Within binary-encounter-Bethe (BEB) theory on G0W0 levels//ωB97X-D3(BJ), gaseous GaI2 (name: gallium diiodide) (remark: this method missed its lab check) is found to have a maximum total electron-impact ionization cross section of 14.5 Å².
a near-interface V_Si in the HfO2/SiO2/Si(110) gate stack (4.4 Å into the Si from interface 4, the lower (110) face of Si against SiO2, at a site bonded to 4 Si) was studied in HISS (remark: one site in one model; a nearby site is lower; a lower state of another sort isn't counted; a broken-symmetry spin state; the same calculation in HSE06 missed its lab check), where its effective correlation energy U for defect charge q = +1 equals 0.52 eV, its effective correlation energy U for defect charge q = 0 equals 0.88 eV and its effective correlation energy U for defect charge q = -1 equals 0.43 eV.
Within RPBE ΔSCF on r2SCAN+rVV10 geometries, an F atom (in F5W; bonded to W, and to Co of the surface; F-W 1.95 Å, F-surface Co 2.14 Å; one of 2 alike) of the adsorbed product of the step WF6 → WF5* + F* on bare Co(0001) (coverage 1.19 per nm²) (remark: not checked against measurements; the product may have lower forms) is found to have a ΔBE(F 1s) vs. F bonded to W in WF6(g) (adsorbate-free surface work function Φ added) of -4.01 eV.
non-polar orthorhombic (Pbcn) HfO2 with Sc on 6.25% of the cation sites and compensating vacancies on 1.56% of the O sites (clamped to the polar phase's (001) plane at -1% biaxial strain, in its own lowest orientation, one quasi-random Hf30Sc2O63 cell) was studied in r2SCAN+rVV10 (remark: not checked against measurements), where its total energy relative to the ferroelectric orthorhombic (Pca2_1) film equals 74.7 meV per formula unit.
The Mo vacancy paired with O at the S position (V_Mo–O_S) in 2H-molybdenum disulfide (2H polytype, at the measured lattice, charge -2, C1 symmetry, further mode above the host's phonon bands: the only one, largest on an S with 1 S and 2 Mo as neighbours) was studied in r2SCAN meta-GGA (remark: the structure may be metastable in r2SCAN), where its harmonic frequency ω equals 550 cm⁻¹.
Within HSE06 on r2SCAN geometries, the recoil ejection of O from the surface of fluorinated monoclinic ZrO2(-111), with 18.0 F per nm² (kick 25° from the outward normal at a random open azimuth to the O atom, which has 3 O-Zr bonds to the surface and lies 1.89 Å below the highest atom, 1.33 nm² cell at 0 K) (remark: not checked against measurements) is found to have a vertical dissociation energy for removing a neutral oxygen atom at fixed geometry of 9.22 eV.
The etch step (*Si)SiI3 + I2(g) → *SiI + SiI4(g) (I2 breaking the last Si-Si back bond; once the site has reacted with 2 HI) on Si(111) with a single hydrogen atom chemisorbed on each first-layer silicon atom (1.15 nm² cell) was studied in r2SCAN+rVV10 (remark: its k-points omit Γ, so the gap may be too wide), where its E_HOMO (slab, before reaction, vs. vacuum) equals -5.39 eV and its energy of the lowest unoccupied state of the initial slab, referenced to vacuum equals -4.00 eV.
Within ωB97M-V//ωB97X-D3(BJ), gaseous MgCp(OtBu) (name: (tert-butoxo)(cyclopentadienyl)magnesium) (remark: the ion is at best metastable) is found to have a Mg-centred 3s character of the orbital holding the additional electron in the structurally relaxed anion of 62 %, a fraction of the relaxed anion's excess-electron orbital outside the occupied free-atom shells of 29 % and a r.m.s. radius of the attached electron's orbital in the geometry-optimised anion of 2.7 angstrom.
gaseous CoCp(PMe3)⁺ (quartet, cation of: (cyclopentadienyl)(trimethylphosphine)cobalt) was studied in ωB97X-D3(BJ), where its Hirshfeld charge of the cobalt atom equals 0.34 e, its Hirshfeld charge on the Cp ligand equals 0.15 e, its Hirshfeld charge on the trimethylphosphine ligand equals 0.51 e, its Co Hirshfeld spin population equals 2.59, its Hirshfeld ρ_spin(Cp) equals 0.35 and its Hirshfeld spin density on the trimethylphosphine ligand equals 0.06.
Within LAK with a full core hole on r2SCAN geometries, a random O atom in amorphous InGaZnO4 of low density (5.24 g/cm³) (defect-free) (remark: such values missed their lab check; a learned potential made the glass) is found to have an average O K-edge XAS onset for the 4 atoms with 1 Ga and 2 Zn nearest neighbors (σ_abs = 0.25 Mb, 1 eV broadening, calibrated against the measured peak of ZnO) of 532.07 eV, an average O K-edge XAS onset for the 3 atoms with 2 In and 1 Ga nearest neighbors (σ_abs = 0.25 Mb, 1 eV broadening, calibrated against the measured peak of ZnO) of 531.82 eV, an average O K-edge XAS onset for the 7 atoms with 2 In and 2 Zn nearest neighbors (σ_abs = 0.25 Mb, 1 eV broadening, calibrated against the measured peak of ZnO) of 531.77 eV, an average O K-edge XAS onset for the 6 atoms with 1 In and 2 Ga nearest neighbors (σ_abs = 0.25 Mb, 1 eV broadening, calibrated against the measured peak of ZnO) of 532.17 eV, an O K-edge XAS onset energy averaged over the 13 sites coordinated by 1 In, 1 Ga and 1 Zn (at a cross section of 0.25 Mb, broadened by 1 eV, aligned to the experimental ZnO peak) of 531.78 eV and an O K-edge XAS onset energy averaged over the 3 sites coordinated by 1 In, 1 Ga and 2 Zn (at a cross section of 0.25 Mb, broadened by 1 eV, aligned to the experimental ZnO peak) of 532.06 eV.
the reaction Rh(EtCp)(cod)* → Rh(EtCp)* + cod* on Rh(211) precovered with 7.9 NH per nm² (1.78 nm² cell, cod: 1,5-cyclooctadiene) was studied in harmonic transition-state theory on RPBE//rev-vdW-DF2 (remark: DFT didn't follow the whole path; may be too fast, as any rise to the separated fragments isn't counted), where its log10(reaction probability per collision from the gas) at 300 °C, site blocking by the layer ignored equals -32.1.
An In atom (bonded to 6 O; 3.47 Å from the defect) at an O vacancy holding one H (charge +1; as H on metal; the missing O was bonded to 4 Zn; nearest metals Zn at 1.9 Å, Zn at 1.9 Å, Zn at 2.0 Å, Zn at 2.5 Å and Zn at 3.5 Å) in amorphous In-Zn oxide (In:Zn = 1:2) was studied in r2SCAN meta-GGA (remark: such values missed their lab check, which had only other elements; a learned potential made the glass; the sign means little, as η is near 1), where its ¹¹⁵In C_Q equals -221 MHz and its ηQ equals 0.94.
O on C's site next to S on C's site in 4H-SiC (space group P63mc) (4H polytype, charge 0, on the C site with 4 Si at 1.89 Å and the C site with 4 Si at 1.88 to 1.90 Å) was studied in r2SCAN meta-GGA, where its Bader charge on a single Si atom at 3.6 Å from the defect centre equals 2.02 e, its Bader charge on a single C atom at 3.8 Å from the defect centre equals -2.72 e, its Bader charge on a single C atom at 4.4 Å from the defect centre equals -2.72 e and its Bader charge on a single C atom at 4.7 Å from the defect centre equals -2.78 e.
the gas-phase reaction Hf(CH3O)3Cp + SiH(OSiH3)3 → Hf(Si(OSiH3)3)(CH3O)2Cp + CH3OH (second reactant: a molecular model of a hydride; surface modeled: silica) was studied in ωB97X-D3(BJ), where its 298 K reaction entropy at 1 bar equals -27.0 J/(mol K).
Within DFT (PBEsol), Li and Ti co-doped wurtzite GaN (8.33% and 16.7% of cation sites, respectively) (stress-free, one quasi-random Ga36Ti8Li4N48 cell) (remark: not checked against measurements) is found to have an ε11^S (static, ⊥ c) of 11.75 and a c-axis static dielectric constant, strain-clamped of 13.36.
Sc on Al's site in α-Al2O3 (space group R-3c) (charge -1, spin 1/2, about C1 symmetry, nucleus: Sc with 6 O at 2.04 to 2.19 Å, part of the defect and with the most spin) was studied in r2SCAN on HSE06 geometries (remark: not checked against measurements), where its nuclear quadrupole coupling constant of ⁴⁵Sc equals 7.97 MHz.